According to rev-vdW-DF2, the elementary step RuCl2(CO)3* ⟶ RuCl2(CO)2* + CO* on RuAl(100) (Al termination) precovered with 5.6 CH3/nm² (1.07 nm² cell) (remark: the layer rearranges into a higher form than its reference, and a lower one may exist) has a Ru-C bond length in the transition state (breaking bond) of 2.61 Å, an imaginary frequency of the transition state (magnitude, rigid slab) of 128 1/cm, a net charge on the adsorbate at the saddle point (Bader partitioning) of -1.59 e and a zero-point energy contribution to the forward activation barrier of -0.04 eV.